Simulation summary

Compound	Symmetry	Theory	Result
Zn4(O2)(SeO4)3(110) surface	No. 82	DFT-r2SCAN	specific surface energy 0.32 J m⁻²
MnTi2O6	No. 12	r2SCAN+U	formation energy -2.78 eV/atom